Simulation summary

Sc₃Ir₄In (Im3̄m)
functional: r2SCAN, with independent particles
film k at 365 nm: 1.64
365 nm refractive index (RI) of the film: 2.99

ZrSeS (P3m1)
functional: G0W0@r2SCAN
G0W0 Fermi surface complexity factor for electrons: 5.1
G0W0 electron effective mass along the lightest direction: 0.53 m0
electron effective mass m* from one-shot GW along the axis of largest mass: 2.04 m0
assured electron Fermi-surface complexity factor Nv*K* at the G₀W₀ level: 5.1
assured conduction-band density of states effective mass in the G0W0 approximation: 2.09 m0